## HfAuZn (space group P-6m2)
r²SCAN results
minimum gold–zinc bond distance d_min: 2.58 Å
minimum hafnium–gold bond distance d_min: 2.99 Å

## Tb2Co3Si5 (space group Ibam)
r²SCAN results
minimum cobalt–silicon bond distance d_min: 2.26 Å
minimum terbium–silicon bond distance d_min: 2.83 Å

## Sr2MnHfO6 (space group C2/m, monoclinic)
r²SCAN+U results
minimum manganese–oxygen bond distance d_min: 1.90 Å
minimum hafnium–oxygen bond distance d_min: 2.06 Å
minimum strontium–oxygen bond distance d_min: 2.60 Å

## Rb2NaMnI6 (space group R-3m, rhombohedral)
r²SCAN+U+rVV10 results
minimum manganese–iodine bond distance d_min: 2.82 Å
minimum sodium–iodine bond distance d_min: 3.04 Å
minimum rubidium–iodine bond distance d_min: 4.04 Å